First-principles data

* bare Mo(110) versus amorphous Ta2O5 with 4.7 OH per nm², initial uptake of MoCl5 after the inhibitor aniline (100 Pa; a full layer wherever it stays), precursor at 10 Pa: transition-state theory on optB88-vdW//r2SCAN+rVV10 (no better than guessing on published processes) (remark: r2SCAN+rVV10 missed its lab check on sticking probabilities; first steps on ideal surfaces, not a film's selectivity; one patch of a glass that a learned potential made; the limits are for a further step that takes 1 s or no time; the slab has a lower form; this approach missed its lab check on selectivity; uptake on Ta2O5 is rough) lower bound on log10 of the ratio of uptake rates, Mo(110) to Ta$_{2}$O$_{5}$, at 250 °C 2.6, lower bound on log10 of the ratio of uptake rates, Mo(110) to Ta$_{2}$O$_{5}$, at 400 °C 1.5, lower bound on log10 of the ratio of uptake rates, Mo(110) to Ta$_{2}$O$_{5}$, at 550 °C 1.0, upper limit of the common logarithm of the uptake rate on Mo(110) divided by that on Ta$_{2}$O$_{5}$, 250 °C 12.9, upper limit of the common logarithm of the uptake rate on Mo(110) divided by that on Ta$_{2}$O$_{5}$, 400 °C 13.8, upper limit of the common logarithm of the uptake rate on Mo(110) divided by that on Ta$_{2}$O$_{5}$, 550 °C 12.4